DFT results

According to vdW-DF3-opt2, orthorhombic Ca$_2$IrAlP$_2$ (Ibam, No. 72) has a crystal density of 5.50 g/cm^3, an E$_{compound}$ − E$_{competing}$ phases of 320 meV/atom and a DOS(E$_F$) of 0.33 per eV per atom.
According to DFT (r2SCAN), rhombohedral TiSnO$_3$ (R$\bar{3}$, No. 148) has an atomic volume of 16.2 Å^3/atom.
According to r2SCAN+rVV10, tetragonal Cs$_2$PdPb$_5$ (I4/mcm, No. 140) has a calculated bandgap of 0.00 eV.
According to r2SCAN+rVV10, rhombohedral BaPtTl$_2$ (R$\bar{3}$m, No. 166) has a formation energy from the elements of -0.41 eV atom⁻¹.
At the r2SCAN+D4 level, rhombohedral PCl$_{17}$ (R3, No. 146) shows a net magnetic moment μ of 0.00 μB per atom.
According to DFT (r2SCAN), orthorhombic SrMgCu (Pnma, No. 62) has a net magnetic moment μ of 0.00 μB per atom.
At the hybrid DFT (HSE06) level, rhombohedral LaBiAl$_2$O$_6$ (R3, No. 146) shows a calculated smallest valence-to-conduction band separation at the same k-point of 4.82 eV, a crystal density of 7.60 g/cm^3 and an E$_{compound}$ − E$_{competing}$ phases of 43 meV/atom.
At the DFT (r2SCAN) level, NiSiAs (P21/c) shows a net magnetic moment μ of 0.00 μB per atom.
According to HSE06 with spin-orbit coupling, hexagonal BaCuSb (P6$_3$/mmc, No. 194) has a calculated bandgap of 0.17 eV.
At the r2SCAN+rVV10 level, orthorhombic Re$_3$SiAs$_6$ (Fmm2, No. 42) shows an atomic volume of 16.5 Å^3/atom.
According to hybrid DFT (HSE06), monoclinic Rb$_3$Cu$_2$Ge$_2$Cl$_{13}$ (Cm, No. 8) has a calculated smallest valence-to-conduction band separation at the same k-point of 0.87 eV.
At the hybrid DFT (HSE06) level, orthorhombic ZnInSnN$_3$ (C222, No. 21) shows a calculated bandgap of 0.89 eV.
According to DFT (r2SCAN), Nb3Zn (Pm-3n) has a crystal density of 8.37 g/cm^3, an E$_{compound}$ − E$_{competing}$ phases of 73 meV/atom, a crystal binding energy relative to isolated atoms of 5.21 eV atom⁻¹ and a DOS(E$_F$) of 1.08 per eV per atom.
At the r2SCAN+rVV10 level, NiCoPS3 (Pmn21) shows a formation energy from the elements of -0.52 eV atom⁻¹.
According to HSE06+D3, orthorhombic lanthanum hafnium oxynitride (LaHfO$_2$N) (P2$_1$2$_1$2$_1$, No. 19) has an atomic volume of 13.5 Å^3/atom.
At the DFT (PBE) level, LuTa2B6 (P6/mmm) shows a net magnetic moment μ of 0.00 μB per atom.
At the DFT (PBE) level, cubic NdNbN$_2$ (Fd$\bar{3}$m, No. 227) shows a formation energy from the elements of -1.13 eV atom⁻¹.
According to r2SCAN+U, Rb2CrO3 (Cmcm) has a crystal density of 3.77 g/cm^3.
At the hybrid DFT (HSE06) level, monoclinic C$_4$OS$_5$ (P2$_1$, No. 4) shows a calculated smallest valence-to-conduction band separation at the same k-point of 2.48 eV.
According to r2SCAN+U+rVV10, monoclinic WReCl$_7$ (C2/m, No. 12) has a net magnetic moment μ of 0.00 μB per atom.
At the r2SCAN+rVV10 level, tetragonal NbSBr (I$\bar{4}$m2, No. 119) shows a net magnetic moment μ of 0.00 μB per atom.
At the hybrid DFT (HSE06) level, triclinic RbLi₃TiO₄ (P-1) shows a calculated smallest valence-to-conduction band separation at the same k-point of 5.74 eV.
At the DFT (r2SCAN) level, orthorhombic Ti$_2$NiPd (Pmmn, No. 59) shows a net magnetic moment μ of 0.16 μB per atom.
According to hybrid DFT (HSE06), Ra2BiI (I41/amd) has a calculated smallest valence-to-conduction band separation at the same k-point of 1.09 eV.
At the DFT (r2SCAN) level, triclinic Ba$_3$Sr$_6$Pd (P$\bar{1}$, No. 2) shows a max. atomic moment of 0.03 Bohr magnetons and a magnetic polarization J of 0.01 T.
According to r2SCAN+D4, BiZnO2I (P4mm) has a net magnetic moment μ of 0.00 μB per atom.
At the DFT (r2SCAN) level, Ca5IrGe2 (Fmmm) shows an atomic volume of 26.5 Å^3/atom.
At the r2SCAN+rVV10 level, orthorhombic Na$_2$CaSe$_2$ (Ima2, No. 46) shows an atomic volume of 25.9 Å^3/atom.
According to hybrid DFT (HSE06), orthorhombic RbKC$_2$ (Pnma, No. 62) has a calculated bandgap of 5.03 eV.
According to the filling of voids (a learned potential's choice of filling), LiTi3O5 (Cm) (element: Li) has a moles of Li atoms taken up per mole of host formula units of 1.
According to DFT (r2SCAN), orthorhombic VCrRh$_6$ (Pmmn, No. 59) has a formation energy from the elements of -0.28 eV atom⁻¹.
According to r2SCAN+rVV10, triclinic Hg$_7$O$_6$Cl$_2$ (P$\bar{1}$, No. 2) has an atomic volume of 18.1 Å^3/atom.